Simulation summary

The Zr self-interstitial in baddeleyite (ZrO2) (total magnetic moment 1 μB for q = +3 and 0 μB for q = +2) was studied in hybrid DFT (HSE06), where its (3+/2+) level relative to the valence band maximum equals 3.68 eV and its (3+/2+) level's depth below the conduction band minimum equals 1.61 eV. Within hybrid DFT (HSE06), interstitial H near the interface of HfSiO4 on Si(001) (7.9 Å into the Si from interface 2, the lower (001) face of Si against HfSiO4, bonded to 2 Si at charge +1, bonded to 1 Si at charge -1) (remark: one site in one model; this method missed its lab check) is found to have an a_iso (29Si, atom with the most spin, q = 0) of -137.9 MHz.